Calculated properties

rev-vdW-DF2 predicts that interstitial fluorine just below the tungsten (100) surface (1.2 F atoms/nm², most stable site up to 2.15 Å deep) (remark: this method missed its lab check on pure metals) has an absorption energy (F taken from gaseous HF minus ½ H2, negative if exothermic) of 4.60 eV and an energy relative to F on the surface of 6.36 eV.

rev-vdW-DF2 gives interstitial sulfur just below the tantalum (110) surface (1.6 S atoms/nm², most stable site up to 2.15 Å deep) (remark: this method missed its lab check on pure metals; a host atom moved far off its site) an absorption energy (S taken from gaseous H2S minus H2, negative if exothermic) of -0.35 eV and an energy relative to S on the surface of 3.11 eV.

r2SCAN+rVV10 on rescaled rev-vdW-DF2 geometries gives interstitial Cl beneath the Al-terminated (110) surface of γ-TiAl (indices of the four-atom cell, 1.5 Cl atoms/nm², most stable site up to 2.15 Å deep) (remark: the same calculation in rev-vdW-DF2 missed its lab check on pure metals; the slab may have a lower magnetic state; metastable, as a structure with a displaced host atom lies lower) an absorption energy (Cl taken from gaseous HCl minus ½ H2, negative if exothermic) of 2.77 eV and an energy relative to Cl on the surface of 4.15 eV.

RPBE on rescaled rev-vdW-DF2 geometries predicts that interstitial sulfur just below the niobium (110) surface (1.6 S atoms/nm², most stable site 2.15 to 4.3 Å deep) (remark: the same calculation in rev-vdW-DF2 missed its lab check on pure metals) has an absorption energy (S taken from gaseous H2S minus H2, negative if exothermic) of -0.11 eV and an energy relative to S on the surface of 2.80 eV.

RPBE on rescaled rev-vdW-DF2 geometries gives interstitial phosphorus just below the silicon-terminated (011) surface of IrSi (axes b < a < c, 1.3 P atoms/nm², most stable site 2.15 to 4.3 Å deep) (remark: the same calculation in rev-vdW-DF2 missed its lab check on pure metals; a whole plane shifted sideways, so it may depend on the slab's size) an absorption energy (P taken from gaseous PH3 minus 3/2 H2, negative if exothermic) of 2.19 eV and an energy relative to P on the surface of 2.66 eV.

BEEF-vdW on rescaled rev-vdW-DF2 geometries predicts that P in a subsurface interstitial site of stepped Ru(10-15) (1.0 P atoms/nm², most stable site 2.15 to 4.3 Å deep) (remark: the same calculation in rev-vdW-DF2 missed its lab check on pure metals; metastable, as a structure with a displaced host atom lies over 1 eV lower) has an absorption energy (P taken from gaseous PH3 minus 3/2 H2, negative if exothermic) of 3.02 eV and an energy relative to P on the surface of 5.76 eV.